We ran PET-OMat-S (machine-learned potential) on B2NbTa (Cc) and found that its incompressibility is 269 GPa. When SnAl2 (P6222) is calculated with PET-OMat-S (machine-learned potential), the incompressibility is 56 GPa. When MoPtSi (F-43m) is calculated with MACE-MPA-0 (machine-learned potential), the incompressibility is 213 GPa. When AgAu4La2Pb (R-3m) is calculated with MACE-MPA-0 (machine-learned potential), the incompressibility is 67 GPa.